- InGaZnO4 (amorphous, quench rate = 270 K/ps), Zn atom (bonded to 4 O; 2.76 Å from the defect) at interstitial H (charge -1; as a hydroxyl; nearest metals Zn at 2.5 Å, In at 2.5 Å, In at 2.7 Å, Zn at 2.7 Å and Zn at 2.8 Å): HSE06 on r2SCAN geometries (remark: such values missed their lab check; a learned potential made the glass; the structure isn't a minimum in HSE06; it may ionize in a larger cell; metals trap two of the electrons, and in HSE06 such forms are almost never as stable as charge +1; includes a lasting rearrangement of the glass) ⁶⁷Zn quadrupole coupling C_Q (eQV_zz/h) 24.0 MHz